DFT results

Task: estimate the HSE06 result for Sc3Cu3Se4S2 in Cm, monoclinic.
Answer: bulk modulus K 74 GPa

Q: What does PET-OMat-S (machine-learned potential) give for Ru2RhNi2Al5 in P4mm?
A: The bulk modulus K is 176 GPa.

Q: What does SevenNet-l3i5 (machine-learned potential) give for Nb2WCu2Al4 in Cm?
A: The bulk modulus K is 148 GPa.

Task: estimate the PET-OMat-S (machine-learned potential) result for ordered Sr0.5Ca0.5PdAg in Imm2, orthorhombic.
Answer: bulk modulus K 67 GPa

Q: What does r2SCAN give for Al7P4As3 in R3, rhombohedral?
A: The bulk modulus K is 85 GPa.

Q: What does PBEsol give for Sc2WBiO8 in Cmmm, orthorhombic?
A: The bulk modulus K is 172 GPa.

Task: estimate the PBEsol result for Ag2GeS3 in Cc, monoclinic.
Answer: bulk modulus K 62 GPa

Q: What does SevenNet-l3i5 (machine-learned potential) give for NbRhNi2 in Pmmn?
A: The bulk modulus K is 215 GPa.

Q: What does PBEsol give for ordered CuIn0.5Al0.5Se2 in I-42m, tetragonal?
A: The bulk modulus K is 68 GPa.

Q: What does GAM give for ordered Ba0.25Sr0.5Ca0.25S in Cmmm, orthorhombic?
A: The bulk modulus K is 47 GPa.

Q: What does EAM (force field) give for Ti6Ni3AgAl2 in I4mm?
A: The bulk modulus K is 93 GPa.

Task: estimate the rVV10 result for CrPO5 in P4/n.
Answer: bulk modulus K 49 GPa